Simulation summary

compound; space group; system; theory; remark; result
Cu; Fm-3m; Ag-O pair (Ag on Cu's site and interstitial O), 108-site supercell, 4.03 Å apart, sharing 1 host neighbour, O beside 6 Cu; DFT (r2SCAN); not checked against measurements; binding energy (positive if they attract) 0.006 eV
amorphous HfO2 surface bearing 6.7 OH groups per nm²; -; tetrakis(dimethylamido)molybdenum adsorbed, simulation cell cross-section 1.19 nm²; ωB97M-V//r2SCAN+rVV10; "not checked against measurements; a structure isn't fully relaxed; one patch of a glass that a learned potential made"; molecular adsorption energy (negative if bound) -1.67 eV
InGaZnO4 (amorphous, low density, 4.75 g/cm³); -; "O atom (neighbours Ga at 1.83 Å (which has 3 O), In at 2.03 Å (5 O), Zn at 2.10 Å (4 O); 3.14 Å from the defect) at an O vacancy (charge 0; the missing O was bonded to 1 In, 1 Ga and 1 Zn; nearest metals In at 1.6 Å, Ga at 1.7 Å, Zn at 1.8 Å, In at 3.7 Å and Zn at 4.0 Å)"; HSE06 ΔSCF on r2SCAN geometries; "not checked against measurements; a learned potential made the glass"; core-level O 1s binding-energy shift (relative to its element's mean in the defect-free film) -0.45 eV
C at the Σ5 (310)[001] symmetric tilt grain boundary in bcc Mo; -; GB solute coverage = 1.27 atoms nm⁻²; RPBE; the same calculation in r2SCAN missed its lab check; segregation energy from its most stable site in bulk Mo (negative if bound) (most stable site) -2.08 eV
Si(111) with a monolayer of H (one on each outermost Si atom); -; etch step (*Si)3Si• + XeF2(g) → (*Si)3SiF + XeF(g) (the dangling bond taking F from XeF2), supercell cross-section 1.15 nm²; HSE06-D3(BJ)//r2SCAN+rVV10; "not checked against measurements; other bonds change too"; reaction energy (from the separated reactants to the adsorbed products, before desorption) -6.05 eV
2H-stacked WSe2 (P63/mmc) in which rhenium substitutes for 4.17% of the tungsten atoms (impurity density 6.7×10²⁰ cm⁻³); -; bulk layered crystal, periodic array of neutral dopants, at the undoped r2SCAN+rVV10 lattice, site symmetry mm2, no spin-orbit coupling; TASK on r2SCAN+rVV10 geometries; "not checked against measurements; another form is close in energy, and other methods may prefer it"; "magnetic moment per dopant 0.99 μB; magnetic moment on Re 0.55 μB; magnetic moment on Re's neighbors 0.04 μB"
hydroxylated monoclinic ZrO2(-111), with 4.5 bridging OH per nm²; -; "band of the skeletal bend at Zr bonded to seven O (mixed with the skeletal bend at Mo bonded to Cl and four O; 3 modes per cell) at the reacting site after the step O-H* + MoO2Cl2 → O-MoO2Cl* + HCl, 1.3 nm² cell"; rev-vdW-DF2; "not checked against measurements; the product may have lower forms; less sure, as it couples to atoms that were held"; infrared intensity (per cell, field normal to the surface) 19 km/mol
adsorbate-free Ru (0001) facet; -; C atom (bonded to 2 H, C and Si) of intact adsorbed Si(nPr)Cl3, surface coverage 0.99 nm⁻²; r2SCAN on r2SCAN+rVV10 geometries; at best metastable, as a reacted form is lower; "Bader charge of C (ground state) -0.75 e; Bader charge of C (with the core hole, counting its charge) -1.44 e; adsorbate's gain of Bader electrons with the core hole (which overstates the charge transfer) 0.44"
α-quartz SiO2; P3221; C on O's site next to interstitial K, charge 0, C1 symmetry; HSE06 at r2SCAN's lattice; -; mean distance from C to 3 Si neighbours (for the defect's C) 1.833 Å
gas-phase ion-pair formation e⁻ + Si(NMe2)(OMe)3 → Si(NMe2)(OMe)2⁺ + OCH3⁻ + e⁻; -; -; ωB97M-V//ωB97X-D3(BJ); not checked against measurements; thermochemical threshold energy at 0 K 9.34 eV
an isolated pair of neutral Mg and Xe atoms; -; lowest electronic state found, relative to the separate atoms; scalar-relativistic LDA; not checked against measurements; "interaction energy (1.8 Å apart) 8.748 eV; interaction energy (2 Å apart) 4.697 eV; interaction energy (2.2 Å apart) 2.584 eV; interaction energy (2.4 Å apart) 1.446 eV; interaction energy (2.6 Å apart) 0.805 eV; interaction energy (2.8 Å apart) 0.430 eV"
hydroxylated α-Al2O3(0001) slab carrying 15.3 bridging OH groups per square nanometer of surface; -; "surface O atom (bonded to H and 2 Al, and to Al of the adsorbate; level with the adsorbate-free surface's top heavy atom; one of 2 alike) beside the adsorbed product of the step O-AlCl2* + H2O → O-AlCl(OH)* + HCl (earlier: AlCl3 monomer binds at O-H and loses Cl as HCl), surface coverage 0.73 nm⁻²"; r2SCAN ΔSCF on r2SCAN+rVV10 geometries; "its lab check passed, but had no case like this; the product may have lower forms"; "core-level O 1s binding energy (from the vacuum level of the adsorbate-free surface, calibrated to one measured line) 536.58 eV; core-level O 1s binding-energy shift (relative to the substrate's own line) 2.34 eV; initial-state part of the O 1s shift (relative to the substrate's own line) 1.57 eV; final-state (screening) part of the O 1s shift (relative to the substrate's own line) 0.77 eV"
wurtzite ZnO; -; (0001) film at +1% biaxial strain, uniform polarization reversal through the layered hexagonal structure; r2SCAN+rVV10; -; "volume per cation site (at the transition state) 21.83 Å³; c/a ratio (at the transition state) 1.458; calculated band gap (at the transition state) 1.4 eV"
Si–O bond cleavage in SiF3-OGe(OH)3 (a cluster model of SiGe oxide) by aqueous HF2⁻; -; 1 M etchant plus 3 more explicit water molecules, associative channel, second alternative to the lowest channel identified; ωB97M-V/SMD//B3LYP-D4; "this method missed its lab check; rough, as a constrained structure stands in for a saddle"; Gibbs energy barrier at 25 °C (largest rise from the reactants or any minimum reached first) 26.7 kJ/mol
polar orthorhombic HfO2 (space group Pca2_1) with 6.25% of the cations replaced by Lu and 6.25% by Nb; -; fully relaxed Hf28Lu2Nb2O64 supercell, one special quasi-random structure; r2SCAN+rVV10; not checked against measurements; "Hill bulk modulus 222 GPa; Hill shear modulus 117 GPa"
Eu-doped m-Hf0.5Zr0.5O2 (P21/c), 6.25 cat% Eu, with 1.56% compensating O vacancies; -; fully relaxed Hf15Zr15Eu2O63 supercell, one special quasi-random structure; hybrid DFT (HSE06); not checked against measurements; "shortest edge of the pseudocubic cell 5.169 Å; middle edge of the pseudocubic cell 5.209 Å; longest edge of the pseudocubic cell 5.336 Å"